- Ta2W4GaB7 in C2: DFT-r2SCAN (remark: doubtful: the cell and its end members may not have kept one structure) alloy formation enthalpy from the Immm parent compounds TaW2B4 and TaW2Ga4 197.6 meV atom⁻¹
- InGa2AsSb2 in Pm, silicon incorporated on the arsenic sublattice (next to 4 Ga), 1 in 4: DFT-HSE06 calculated largest eigenvalue gap in the neighborhood of the Fermi level 0.421 eV, calculated E_LUMO − E_HOMO 0.000 eV
- Pb3SnS4 in Pm, antimony incorporated on the tin sublattice, 1 in 4: vdW-DF2 (remark: doubtful: it includes the strain energy of another functional's geometry) energy of substitution 1.41 eV
- Mg3Cd5S6Se2 in Cm, neutral Li interstitial, 32-atom cell, from the pure elements: PET-MAD-S 1.6 (machine-learned potential) defect formation enthalpy ΔHf -0.62 eV
- LiScTi2O6 in Pmc2_1, zinc incorporated on the lithium sublattice, 1 in 4: DFT-PBEsol total spin moment ms of the cell 1 μ_B, maximum local spin moment 0.128 μ_B
- Hf2Co12Si7 in P-6, iron incorporated on the cobalt sublattice (4-fold site), 1 in 24: DFT-PBEsol calculated E_LUMO − E_HOMO 0.000 eV
- Mg3CdZn2S6 in R3m, neutral vacant zinc site (site 2 of 2), 48-atom cell: r²SCAN+rVV10 total spin moment ms of the cell 1.914 μ_B, maximum local spin moment 0.420 μ_B
- HfIrGe in Pnma: DFT (LDA) near-Fermi-level density of states (DOS, window half-width ≈ 0.4 eV) 0.534 states/eV per atom